Calculated properties

Al8PtCoMo2 (space group R3) (-3% biaxial strain in the (10-10) plane) was studied in PET-OMat-S (machine-learned potential), where its atomic volume equals 14 Å³ per atom.
Within DFT-PBEsol, IrLa2Ba (space group R-3m) (remark: without LO-TO splitting) is found to have a highest Γ-point phonon frequency of 136 cm^-1.
Ir2PtCoGe2Si6 (space group Pm) (-1% biaxial strain in the (001) plane) was studied in DFT-r2SCAN, where its length of lattice vector a equals 6.955 Å, its b equals 3.902 Å, its c-axis length equals 7.143 Å, its ρ_calc equals 8.701 g/cc, its average nearest-neighbour interatomic distance equals 2.375 Å and its shortest Ge nearest-neighbour distance equals 2.382 Å.
Sb2B2P3As (space group P3m1) was studied in DFT-r2SCAN, where its atomic volume equals 19 Å³ per atom.
Cr3Nb3Ge2 (space group R32) was studied in MS-B86bl, where its E_f equals -0.1 eV per atom.
Experiment gives unstrained CsBr (CsCl type, Pm-3m) a band gap of 7.3 eV (mostly low-temperature values). Within DD-r2SCANH, CsCl-type cesium bromide (space group Pm-3m) (-2.4% biaxial strain in the (110) plane, other dimensions held) is found to have a computed bandgap of 7.2 eV.
Within DFT-HSE06, Zn4Ru2Y3 (space group C2/m) is found to have a computed bandgap of 0.0 eV.
Within DFT-PBEsol, Na2BeGeSb2 (space group P3m1) is found to have a CBM effective mass of 0.29 m0.